Calculated properties

With PBEsol, we obtain for CoNi3Al4 (#166) ((0001) biaxial strain, ε = +1.5%) a lattice constant a of 4.094 Å, a lattice constant c of 19.66 Å, a density of 5.985 g/cm³, a mean distance to the nearest neighbour of 2.441 Å, a shortest distance from Co to its first shell of neighbours of 2.451 Å and a longest distance from Co to its first shell of neighbours of 2.500 Å.

Calculations on Zr2S3Te (#156) ((0001) biaxial strain, ε = +1.5%) with PBE+D3(BJ) yield a lattice constant a of 3.648 Å, a lattice constant c of 12.37 Å, a density of 4.733 g/cm³, a mean distance to the nearest neighbour of 2.637 Å, a shortest distance from S to its first shell of neighbours of 2.528 Å and a longest distance from S to its first shell of neighbours of 2.610 Å.